r2SCAN+U+rVV10 run on rhombohedral Cl12Fr4MnSb2 (R-3m, no. 166) finished: 3d orbital population per Mn atom (occupied states) = 5.2, occupied Mn 3d band center relative to the valence band maximum = -3.22 eV, 5s orbital population per Sb atom (occupied states) = 1.9, occupied Sb 5s band center relative to the valence band maximum = -7.58 eV, 5p orbital population per Sb atom (occupied states) = 2.0, 3p orbital population per Cl atom (occupied states) = 5.6
r2SCAN+U run on monoclinic CCrNa2O7S (P21/m, no. 11) finished: 3d orbital population per Cr atom (occupied states) = 4.4, occupied Cr 3d band center relative to the valence band maximum = -1.61 eV, 2p orbital population per C atom (occupied states) = 1.4, occupied C 2p band center relative to the valence band maximum = -7.91 eV, 3p orbital population per S atom (occupied states) = 1.2, occupied S 3p band center relative to the valence band maximum = -9.08 eV
DFT (r2SCAN) run on orthorhombic CuRbS4Y2 (Cmcm, no. 63) finished: 4p orbital population per Rb atom (occupied states) = 6.0, occupied Rb 4p band center relative to the valence band maximum = -10.64 eV, 4d orbital population per Y atom (occupied states) = 1.8, 3d orbital population per Cu atom (occupied states) = 9.7, occupied Cu 3d band center relative to the valence band maximum = -1.79 eV, 3p orbital population per S atom (occupied states) = 4.9
DFT (r2SCAN) run on tetragonal In4Pd5Pt4 (I4/m, no. 87) finished: 4d orbital population per Pd atom (occupied states) = 9.4, EF-referenced center of mass of the occupied Pd 4d partial DOS = -2.88 eV, 5d orbital population per Pt atom (occupied states) = 9.1, EF-referenced center of mass of the occupied Pt 5d partial DOS = -3.10 eV, 5s orbital population per In atom (occupied states) = 1.1, EF-referenced center of mass of the occupied In 5s partial DOS = -6.64 eV
DFT (r2SCAN) run on orthorhombic Al2Pd5Zn (Pbam, no. 55) finished: 4d orbital population per Pd atom (occupied states) = 9.4, EF-referenced center of mass of the occupied Pd 4d partial DOS = -3.36 eV, 3d orbital population per Zn atom (occupied states) = 10, EF-referenced center of mass of the occupied Zn 3d partial DOS = -7.40 eV, 3p orbital population per Al atom (occupied states) = 2.0, EF-referenced center of mass of the occupied Al 3p partial DOS = -4.25 eV
DFT (r2SCAN) run on Heusler AlRu2Ti finished: 4d orbital population per Ru atom (occupied states) = 7.5, EF-referenced center of mass of the occupied Ru 4d partial DOS = -2.13 eV, 3d orbital population per Ti atom (occupied states) = 2.7, EF-referenced center of mass of the occupied Ti 3d partial DOS = -2.10 eV, 3p orbital population per Al atom (occupied states) = 2.2, EF-referenced center of mass of the occupied Al 3p partial DOS = -3.08 eV
DFT (r2SCAN) run on HgPa2F9 (P6/mmm) finished: 2p orbital population per F atom (occupied states) = 5.4, occupied F 2p band center relative to the valence band maximum = -5.76 eV
DFT (r2SCAN) run on orthorhombic Hf4InSn (Cmmm, no. 65) finished: 5s orbital population per Sn atom (occupied states) = 1.3, EF-referenced center of mass of the occupied Sn 5s partial DOS = -8.08 eV, 5p orbital population per Sn atom (occupied states) = 2.9, EF-referenced center of mass of the occupied Sn 5p partial DOS = -3.35 eV
DFT (r2SCAN) run on CsLiCeO3 (Cmcm) finished: 5p orbital population per Cs atom (occupied states) = 5.9, occupied Cs 5p band center relative to the valence band maximum = -7.08 eV, 5d orbital population per Ce atom (occupied states) = 1.5, occupied Ce 5d band center relative to the valence band maximum = -1.98 eV, 4f orbital population per Ce atom (occupied states) = 0.9, occupied Ce 4f band center relative to the valence band maximum = -0.68 eV
DFT (r2SCAN) run on monoclinic Ga2Mn2Sn (C2/m, no. 12) finished: 3d orbital population per Mn atom (occupied states) = 5.7, EF-referenced center of mass of the occupied Mn 3d partial DOS = -2.84 eV, 4s orbital population per Ga atom (occupied states) = 1.3, EF-referenced center of mass of the occupied Ga 4s partial DOS = -6.40 eV, 4p orbital population per Ga atom (occupied states) = 2.2, EF-referenced center of mass of the occupied Ga 4p partial DOS = -3.47 eV
DFT (r2SCAN) run on orthorhombic NiTeY2 (Cmcm, no. 63) finished: 5p orbital population per Te atom (occupied states) = 4.5, EF-referenced center of mass of the occupied Te 5p partial DOS = -3.83 eV
r2SCAN+rVV10 run on orthorhombic KLiTe4Y2 (Cmcm, no. 63) finished: 3p orbital population per K atom (occupied states) = 6.0, occupied K 3p band center relative to the valence band maximum = -13.56 eV, 4d orbital population per Y atom (occupied states) = 1.8, 5s orbital population per Te atom (occupied states) = 1.7, occupied Te 5s band center relative to the valence band maximum = -10.23 eV, 5p orbital population per Te atom (occupied states) = 4.8